{"compound": "Zn2HgS2Se", "space_group": "No. 156", "method": "PET-MAD-S 1.6+D3(BJ) (machine-learned potential)", "lowest optical phonon frequency at Γ (imaginary shown as negative) [cm⁻¹]": 29.36}
{"compound": "ThBa2Li2S5", "space_group": "No. 12", "method": "SevenNet-l3i5 (machine-learned potential)", "lowest optical phonon frequency at Γ (imaginary shown as negative) [cm⁻¹]": 40.48}
{"compound": "InPd3", "space_group": "No. 59", "method": "PET-OMat-S (machine-learned potential)", "lowest optical phonon frequency at Γ (imaginary shown as negative) [cm⁻¹]": 63.21}
{"compound": "HfPd4Al3", "space_group": "R-3m", "method": "PET-OMAD-S (machine-learned potential)", "lowest optical phonon frequency at Γ (imaginary shown as negative) [cm⁻¹]": 75.70}
{"compound": "InCoTi2", "space_group": "No. 12", "method": "PET-OMat-S (machine-learned potential)", "lowest optical phonon frequency at Γ (imaginary shown as negative) [cm⁻¹]": 64.07}
{"compound": "InCuAuHf", "space_group": "No. 216", "method": "PET-OMAD-S (machine-learned potential)", "lowest optical phonon frequency at Γ (imaginary shown as negative) [cm⁻¹]": 100.2}
{"compound": "CaIrGa3", "space_group": "I4mm", "method": "PBEsol", "lowest optical phonon frequency at Γ (imaginary shown as negative) [cm⁻¹]": 79.01}
{"compound": "MnCaF6", "space_group": "No. 225", "method": "PET-OMat-S (machine-learned potential)", "lowest optical phonon frequency at Γ (imaginary shown as negative) [cm⁻¹]": 49.05}
{"compound": "Al2AuBaGe", "space_group": "No. 107", "method": "PBEsol", "lowest optical phonon frequency at Γ (imaginary shown as negative) [cm⁻¹]": 83.17}
{"compound": "AlCrTaC", "space_group": "No. 186", "method": "PET-OMat-S (machine-learned potential)", "lowest optical phonon frequency at Γ (imaginary shown as negative) [cm⁻¹]": 67.14}
{"compound": "CuMoTi2", "space_group": "No. 225", "method": "EAM (force field)", "lowest optical phonon frequency at Γ (imaginary shown as negative) [cm⁻¹]": 193.3}
{"compound": "Zn4CdSe4Te", "space_group": "No. 119", "method": "PBEsol", "lowest optical phonon frequency at Γ (imaginary shown as negative) [cm⁻¹]": 40.44}